{"formula": "gaseous tmeda", "case": "name: tetramethylethylenediamine", "xc": "binary-encounter-Bethe (BEB) theory on Hartree-Fock orbitals with an ωB97M-V threshold", "remark": "not checked against measurements", "electron impact energy at maximum σ_ion [eV]": 77}
{"formula": "m-HfO2", "case": "Y-for-Hf substitution (Y_Hf), charge -1, no free-carrier scattering, 1e20 defects/cm³, averaged over directions", "xc": "PBEsol (partly with r²SCAN force constants) + T-matrix and Boltzmann transport", "remark": "the same calculation in r2SCAN missed its lab check on dopants that give free carriers; the defect's scattering is probably a little low; the host's anharmonic force constants fit less well than usual", "LTC at 300 K with a 20 nm boundary MFP [W m-1 K-1]": 5.06, "LTC at 300 K with a 100 nm boundary MFP [W m-1 K-1]": 7.91, "LTC at 300 K with a 1000 nm boundary MFP [W m-1 K-1]": 11.0}
{"formula": "diamond cubic Si", "sg": "Fd-3m", "case": "As on Si's site next to interstitial C, charge 0, spin 1/2, about Cs symmetry, nucleus: Si with 4 Si at 2.35 to 2.36 Å, 5.38 Å from the atom with the most spin, mean of 2 alike", "xc": "hybrid DFT (HSE06)", "remark": "sensitive to the k-mesh", "site spin magnetisation (Voronoi-cell integration) [electrons]": 0.010, "s-orbital spin population in the atom's PAW sphere [electrons]": 0.001, "PAW-sphere p spin population of the atom [electrons]": 0.003}
{"formula": "gas-phase formation of Rh(CH2CHCH2)2I and SiH2ICH2CHCH2 from Rh(CH2CHCH2)3 and SiH2I2 via ligand exchange", "xc": "transition-state theory with Eckart tunneling on ωB97M-V//ωB97X-D3(BJ)", "remark": "not checked against measurements", "common logarithm of the limiting high-pressure reaction probability per collision at 100 °C": -9.5, "common logarithm of the limiting high-pressure reaction probability per collision at 200 °C": -8.9, "common logarithm of the limiting high-pressure reaction probability per collision at 300 °C": -8.5, "common logarithm of the limiting high-pressure reaction probability per collision at 400 °C": -8.2}
{"formula": "gas-phase ion-pair formation e⁻ + CuCp(SMe2) → CuCp⁻ + Me2S⁺ + e⁻", "xc": "r²SCAN-D4//ωB97X-D3(BJ)", "remark": "not checked against measurements; a structure keeps a stray imaginary mode", "minimum energy thermochemically required for the reaction at 0 K [eV]": 9.29}
{"formula": "OH/H2O-terminated GaN(0001), with OH on 3/4 and H2O on 1/4 of the topmost Ga atoms", "case": "butanethiol adsorbed, 1.05 nm² cell", "xc": "transition-state theory on optB88-vdW//r²SCAN+rVV10", "remark": "not checked against measurements; the polar slab has an unscreened field; the slab has a lower form", "activation energy for molecular desorption from the Arrhenius equation at 250 °C [eV]": 0.64, "log10 of the molecular desorption rate constant in s⁻¹ at 150 °C": 9.7, "log10 of the molecular desorption rate constant in s⁻¹ at 250 °C": 11.2, "log10 of the molecular desorption rate constant in s⁻¹ at 350 °C": 12.2, "log10 of the molecular desorption rate constant in s⁻¹ at 450 °C": 12.8}
{"formula": "gas-phase ion-pair formation e⁻ + PH2(NEtMe) → PH2⁻ + NEtMe⁺ (rearranged) + e⁻", "xc": "ωB97M-V//ωB97X-D3(BJ)", "remark": "not checked against measurements", "minimum energy thermochemically required for the reaction at 0 K [eV]": 6.76}
{"formula": "homolytic cleavage of the As–N bond in gaseous AsN", "case": "parent molecule: arsenic mononitride", "xc": "B2GP-PLYP-D3(BJ)//ωB97X-D3(BJ)", "remark": "not checked against measurements", "bond dissociation energy (BDE) at 0 K [eV]": 4.88}
{"formula": "rutile GeO2", "case": "S-for-O substitution (S_O), neutral, 1e20 defects/cm³", "xc": "HSE06 (partly with r²SCAN force constants) + T-matrix and Boltzmann transport", "remark": "the same calculation in r2SCAN missed its lab check", "mean phonon relaxation rate due to defect scattering at 1.5 THz [ns⁻¹]": 0.67, "mean phonon relaxation rate due to defect scattering at 2 THz [ns⁻¹]": 2.7, "mean phonon relaxation rate due to defect scattering at 3 THz [ns⁻¹]": 77, "mean phonon relaxation rate due to defect scattering at 4 THz [ns⁻¹]": 32, "mean phonon relaxation rate due to defect scattering at 6 THz [ns⁻¹]": 74, "mean phonon relaxation rate due to defect scattering at 8 THz [ns⁻¹]": 54}
{"formula": "otherwise hydrogen-covered Si0.5Ge0.5(001)-(2×1) surface, epitaxially strained to the Si lattice parameter (−2.0%)", "case": "reaction Ge2H6(g) → GeH3* + GeH3* (dissociative adsorption) at the two atoms of one dimer (bare Ge and bare Ge), 2.36 nm² cell", "xc": "HSE06-D3(BJ)//r²SCAN+rVV10 with a ωB97M-V cluster correction", "remark": "not checked against measurements; one random arrangement of the alloy; other bonds change too; the product isn't quite the equation's", "ΔE_rxn from the separated reactants to the product [eV]": -0.86}
{"formula": "HF attack on cluster-modeled low-k organosilicate (Si(CH3)(OH)2-OH) in water with Si-O bond rupture", "case": "3 further explicit waters, etchant at 1 mol/L, associative path", "xc": "ωB97M-V/SMD//B3LYP-D4", "remark": "this method missed its lab check", "ΔE_elec of the reactant complex vs. separated reactants [kJ mol⁻¹]": -35.0, "ΔE_elec of TS1 (Si–F formation, H transfer) vs. separated reactants [kJ mol⁻¹]": 14.1, "first-intermediate (adduct) electronic energy relative to the free reactants [kJ mol⁻¹]": -4.0, "Eel(TS2, 2 H transfers) − Eel(separated reactants) [kJ mol⁻¹]": 3.0, "ΔE_elec of INT2 (adduct) vs. separated reactants [kJ mol⁻¹]": -34.6, "ΔE_elec of the adduct intermediate Int3 vs. separated reactants [kJ mol⁻¹]": -37.2}
{"formula": "isolated He atom on a free-standing pristine graphene sheet", "xc": "HSE06-D3(BJ) on r²SCAN+rVV10 geometries", "remark": "r2SCAN+rVV10 missed its lab check on the few such cases measured; partly strain, at r2SCAN+rVV10's lattice constant", "transition-state energy ETS for crossing the membrane, relative to the free gas [eV]": 10.33, "translocation barrier measured from the physisorption minimum [eV]": 10.35}
{"formula": "gas-phase reaction Co2(CO)8 → Co2(CO)7 + CO", "xc": "optB88-vdW//PBE0-D3(BJ)", "remark": "not checked against measurements; a ground state's spin is unsure", "reaction enthalpy at 298 K [kJ mol⁻¹]": 156.3}
{"formula": "CO loss from Ru(CO)2* to give Ru(CO)* and CO* on Ru(0001) with a pre-existing adlayer of 7.9 CO per nm²", "case": "1.02 nm² cell", "xc": "optB88-vdW//rev-vdW-DF2", "remark": "this method puts whole depositions too far uphill; an adsorbed state may be short-lived", "ΔE_rxn (species adsorbed separately) [eV]": 0.34}
{"formula": "4H-CSi", "case": "He diffusing interstitially, path: the lowest for long-range travel within one plane, charge 0", "xc": "hybrid DFT (HSE06)", "remark": "a rival form or path lies close; not checked against measurements", "migration volume ΔVm = ∂Em/∂P [Å3]": 2.2, "strain derivative of the migration barrier for biaxial strain in the (001) plane (tensile positive) [meV/%]": -8, "min. dE_m/dε over orientations (uniaxial stress ∥ [100], tensile ε > 0) [meV/%]": -57, "(∂Em/∂ε)_max over orientations, uniaxial stress along [100], tension positive [meV/%]": 24}
{"formula": "bare Co(0001) surface", "case": "ordered monolayer of the alkyne C14H26 (R-C≡CH → RCC* + ½ H2, R = dodecyl), 4.76 molecules per nm², 1 per cell", "xc": "optB88-vdW on rev-vdW-DF2 geometries", "remark": "not checked against measurements; uncertain by about 0.2 μB", "change in slab spin moment due to the molecular overlayer (ferromagnetic state) [μB per molecule]": -1.4}
{"formula": "gaseous (SiMe2O)3", "case": "name: hexamethylcyclotrisiloxane", "xc": "binary-encounter-Bethe (BEB) theory on Hartree-Fock orbitals with an ωB97M-V threshold", "remark": "not checked against measurements", "total electron ionization cross section at 70 eV [Å²]": 28.3, "total electron ionization cross section at 100 eV [Å²]": 27.9, "total electron ionization cross section at 200 eV [Å²]": 22.4, "total electron ionization cross section at 500 eV [Å²]": 13.3, "total electron ionization cross section at 1000 eV [Å²]": 8.07}
{"formula": "Mg,W-codoped polar orthorhombic Hf0.5Zr0.5O2 (Pca2₁) with 3.12% Mg and 3.12% W on the cation sites", "case": "stress-free, one quasi-random Hf15Zr15MgWO64 cell", "xc": "r²SCAN+rVV10", "remark": "not checked against measurements", "K_VRH [GPa]": 207, "Hill shear modulus, GH [GPa]": 110}
{"formula": "Br⁻ + PF2 dissociation channel of isolated PF2Br⁻", "xc": "ωB97M-V//ωB97X-D3(BJ)", "remark": "not checked against measurements", "energy of dissociation at 0 K [eV]": 0.59}
{"formula": "the gas-phase dissociative electron attachment e⁻ + Rh(MeCp) → Rh⁻ + MeCp", "xc": "r²SCAN-D4//ωB97X-D3(BJ)", "remark": "not checked against measurements; an atom's spin-orbit lowering may be too small", "minimum energy thermochemically required for the reaction at 0 K [eV]": 2.01}
{"formula": "HfCp(NMe2)3 adsorbed on TiN(111), with a full layer of O in the places of the next N, and H on one O in three", "case": "coverage 0.62 per nm², intact", "xc": "r²SCAN+rVV10", "remark": "not checked against measurements; an idealized termination; at best metastable, as a reacted form is lower in r2SCAN+rVV10", "energy of adsorption, negative when adsorption is favorable [eV]": -1.00}
{"formula": "reaction Mo(PhEt)2(g) + 11 CH3OH(g) → Mo(s) + 11 CO(g) + 16 CH4(g)", "case": "PhEt: ethylbenzene", "xc": "optB88-vdW//rev-vdW-DF2", "remark": "this method missed its lab check, putting depositions too far uphill", "electronic reaction energy ΔEr [eV]": 0.03, "thermodynamic driving force as ΔG of reaction at 200 °C, each gas at 1 bar [eV]": -11.71, "thermodynamic driving force as ΔG of reaction at 300 °C, each gas at 1 bar [eV]": -13.80, "thermodynamic driving force as ΔG of reaction at 400 °C, each gas at 1 bar [eV]": -15.88}
{"formula": "gaseous Mo(CO)(PMe3)", "case": "name: carbonyl(trimethylphosphine)molybdenum", "xc": "ωB97X-D3(BJ)", "Hirshfeld atomic charge of Mo [e]": 0.20, "net Hirshfeld charge on coordinated CO [e]": -0.38, "Hirshfeld charge on the trimethylphosphine ligand [e]": 0.18, "Hirshfeld ρs(Mo)": 1.99, "Hirshfeld spin density on the CO ligand": -0.12, "sum of Hirshfeld atomic spin populations over the PMe3 ligand": 0.13}
{"formula": "F_O in amorphous In-Ga oxide (In:Ga = 1:1)", "case": "at an O site originally bonded to Ga at 1.88 Å, Ga at 1.93 Å, In at 2.17 Å, Fermi level at the conduction band minimum, against ½F2 and ½O2", "xc": "HSE06 (relaxed in HSE06)", "remark": "a learned potential made the glass; not checked against measurements; one site in one model; includes a lasting rearrangement of the glass", "defect formation energy, q = +1 [eV]": -1.09, "defect formation energy, q = -1 [eV]": 1.09}